Calculated properties

At the r²SCAN, from the elastic constants level, Al2BaS4 [Cccm] shows a polycrystalline longitudinal sound velocity of 4.66 km/s, a shear-wave speed in the polycrystal of 2.66 km/s and a Debye characteristic temperature from elastic data of 293 K.